DFT results

tetragonal KN3 by HSE06 => calculated least direct gap 5.52 eV, density 1.98 g/cm³, energy above competing phases 6 meV/atom; vs observed: density = 2.04 g/cm³ (293 K)
hexagonal LaAgCd in P-62m by PBEsol => logarithmic mean energy of the phonons that couple 8.7 meV, London penetration depth without defects 75 nm, coherence length without defects 125 nm, spread of the superconducting gap over the Fermi surface 35 %, product of λ and the phonons' mean square energy 67 meV²
rhombohedral CsCu4P2 in R-3m by r²SCAN, from the Fermi surface => mean plasma frequency 3.88 eV
tetragonal MgSnS2 in I41/amd by harmonic phonons (PBEsol, with r²SCAN's Born charges) => lowest optical phonon at Γ (negative if imaginary) by PBEsol 65 cm⁻¹, highest phonon at Γ without the LO shift by PBEsol 276 cm⁻¹, lowest phonon among the waves that double the cell (negative if imaginary) by PBEsol 52 cm⁻¹, most imaginary phonon (negative, or 0 if there is none) by PBEsol 0 cm⁻¹, top of the phonon spectrum by PBEsol 376 cm⁻¹, mean phonon frequency by PBEsol 152 cm⁻¹
YTiNbO6 in P212121 by r2SCAN => electronic permittivity 5.34, lowest optical vibration 72 cm⁻¹, highest vibration at Γ, with the longitudinal shift 861 cm⁻¹
hexagonal TlTaTe2 in P-6m2 by r2SCAN => net moment 0.00 μB/atom
Ti3O in P-31m by r2SCAN => energy of formation -1.51 eV/atom
β-NaFeO2-type LiInS2 by r2SCAN => hydrostatic piezoelectric coefficient 0.4 pC/N, least principal strain coefficient in a field along the polar axis -5.3 pC/N, largest piezoelectric shear coefficient 11.9 pC/N, largest coupling of a shear thickness vibration 4.2 %
rhombohedral As4Se5I2 in R-3m by an independent-particle absorption spectrum (r²SCAN+rVV10, shifted to HSE06's gap) => limiting solar efficiency of a film 100 nm thick 18.7 %, birefringence at 589 nm 1.295, refractive index at 589 nm 5.63, calculated height of the onset of absorption above the band gap 0.44 eV
cubic NaSrHfSbO6 in F-43m by r2SCAN => density 6.49 g/cm³, energy above competing phases 9 meV/atom, cohesive energy 5.59 eV/atom
cubic PdAs2 in Pa-3 by r2SCAN => density 7.77 g/cm³, energy above competing phases -97 meV/atom, cohesive energy 3.63 eV/atom, states at Fermi level 0.15 per eV per atom; vs observed: density = 7.9 g/cm³
monoclinic KCrSbO6 in P2/c by HSE06 => calculated least direct gap 3.37 eV
orthorhombic GeAs2S in Pmn21 by r²SCAN+rVV10 => density 4.72 g/cm³, energy above competing phases 53 meV/atom, cohesive energy 3.45 eV/atom
monoclinic NaH2Se(SeH) in Cc by rev-vdW-DF2 => calculated band gap 2.40 eV
orthorhombic Ga4As2Se3 in Imm2 by HSE06 => energy of formation -0.58 eV/atom
tetragonal CaTe3 in P4/mmm by r²SCAN+rVV10 => calculated band gap 0.00 eV
PbSb2O6-type CaSb2O6, temperature: 300, carriers: electrons, doping: 19 by AMSET in r²SCAN with spin-orbit coupling => mobility of electrons at 300 K by AMSET 69 cm²/(V s), Seebeck coefficient with 10¹⁹ electrons per cm³ at 300 K by AMSET -164 μV/K, peak power factor with electrons at 300 K by AMSET 3.3 μW/(cm K²)
BiI3-type VBr3 by r²SCAN+rVV10 => hole mass in the heaviest direction 8.48 mₑ, holes' distance to the next band at their edge 0.11 eV, electrons' least distance to the next band, among the states near their edge 0.00 eV, holes' least distance to the next band, among the states near their edge 0.00 eV
orthorhombic NaAlF4 in Cmcm by HSE06, on the structure from r²SCAN+rVV10 => electronic permittivity in HSE06 1.81
orthorhombic TlPb2InS4 in Cmmm by derived from perturbation theory for the dielectric response (r²SCAN) => largest principal refractive index 3.51, mean Born charge of In 4.25 e
orthorhombic RbNaMg2F6 in Pmc21 by r2SCAN => net moment 0.00 μB/atom
orthorhombic CaInBr3 in Cmcm by a fit to the RPA's screening (on r²SCAN's bands) => inverse range of the screening 1.17 Å⁻¹
cubic PtCu3Be4 in Im-3m by linear response in PBEsol => electron-phonon coupling λ 0.61
rhombohedral Li4SeBr2 in R3m by r²SCAN+D4 => energy of formation -1.56 eV/atom